First-principles data

At the PET-OMAD-S (machine-learned potential) level, YCuS2 in No. 156 shows an elastic stiffness coefficient c44 of 29.84 GPa, a ν_VRH of 0.301, a longitudinal acoustic velocity (polycrystalline average) of 5.353 km s⁻¹, a transverse elastic wave velocity in the polycrystal of 2.858 km s⁻¹ and a θD from the mean sound velocity of 353.4 K. At the r2SCAN level, tetragonal palladium(II) oxide in No. 131 shows an elastic stiffness coefficient c44 of 26.53 GPa, a ν_VRH of 0.405, a longitudinal acoustic velocity (polycrystalline average) of 5.324 km s⁻¹, a transverse elastic wave velocity in the polycrystal of 2.124 km s⁻¹ and a θD from the mean sound velocity of 308.3 K. According to SevenNet-l3i5 (machine-learned potential), BaPdAlSi2 in No. 107 has an elastic stiffness coefficient c44 of 32.57 GPa, a ν_VRH of 0.342, a longitudinal acoustic velocity (polycrystalline average) of 4.754 km s⁻¹, a transverse elastic wave velocity in the polycrystal of 2.328 km s⁻¹ and a θD from the mean sound velocity of 282.9 K. According to MACE-MPA-0+D3(BJ) (machine-learned potential), Mg2Zn3Se3Te2 in No. 160 has an elastic stiffness coefficient c44 of 12.19 GPa, a ν_VRH of 0.350, a longitudinal acoustic velocity (polycrystalline average) of 3.950 km s⁻¹, a transverse elastic wave velocity in the polycrystal of 1.896 km s⁻¹ and a θD from the mean sound velocity of 212.7 K. At the PET-OMat-S (machine-learned potential) level, RhNiSi4 in No. 166 shows an elastic stiffness coefficient c44 of 34.22 GPa, a ν_VRH of 0.410, a longitudinal acoustic velocity (polycrystalline average) of 6.016 km s⁻¹, a transverse elastic wave velocity in the polycrystal of 2.354 km s⁻¹ and a θD from the mean sound velocity of 327.2 K. According to PET-MAD-S 1.6 (machine-learned potential), FrK2F3 in No. 164 has an elastic stiffness coefficient c44 of 16.36 GPa, a ν_VRH of 0.309, a longitudinal acoustic velocity (polycrystalline average) of 3.291 km s⁻¹, a transverse elastic wave velocity in the polycrystal of 1.731 km s⁻¹ and a θD from the mean sound velocity of 204.3 K. According to PET-OMAD-S (machine-learned potential), KRbAu2 in P4/mmm has an elastic stiffness coefficient c44 of 8.77 GPa, a ν_VRH of 0.261, a longitudinal acoustic velocity (polycrystalline average) of 2.028 km s⁻¹, a transverse elastic wave velocity in the polycrystal of 1.153 km s⁻¹ and a θD from the mean sound velocity of 121.4 K. At the HSE06 level, CdSn3S4 in P4/mmm shows an elastic stiffness coefficient c44 of 16.24 GPa, a ν_VRH of 0.288, a longitudinal acoustic velocity (polycrystalline average) of 4.279 km s⁻¹, a transverse elastic wave velocity in the polycrystal of 2.333 km s⁻¹ and a θD from the mean sound velocity of 270.1 K. According to PET-OMat-S (machine-learned potential), Rb2AuBr in R3m has an elastic stiffness coefficient c44 of 6.70 GPa, a ν_VRH of 0.274, a longitudinal acoustic velocity (polycrystalline average) of 2.020 km s⁻¹, a transverse elastic wave velocity in the polycrystal of 1.127 km s⁻¹ and a θD from the mean sound velocity of 105.6 K. According to MACE-MPA-0+D3(BJ) (machine-learned potential), Sr3CaS4 in No. 123 has an elastic stiffness coefficient c44 of 28.63 GPa, a ν_VRH of 0.228, a longitudinal acoustic velocity (polycrystalline average) of 5.517 km s⁻¹, a transverse elastic wave velocity in the polycrystal of 3.274 km s⁻¹ and a θD from the mean sound velocity of 365.2 K. According to EAM (force field), TaAu5 in No. 189 has an elastic stiffness coefficient c44 of 16.82 GPa, a ν_VRH of 0.434, a longitudinal acoustic velocity (polycrystalline average) of 3.105 km s⁻¹, a transverse elastic wave velocity in the polycrystal of 1.058 km s⁻¹ and a θD from the mean sound velocity of 137.9 K. At the PET-OMat-S (machine-learned potential) level, Ca2PdSe in No. 166 shows an elastic stiffness coefficient c44 of 29.69 GPa, a ν_VRH of 0.278, a longitudinal acoustic velocity (polycrystalline average) of 4.238 km s⁻¹, a transverse elastic wave velocity in the polycrystal of 2.351 km s⁻¹ and a θD from the mean sound velocity of 262.2 K.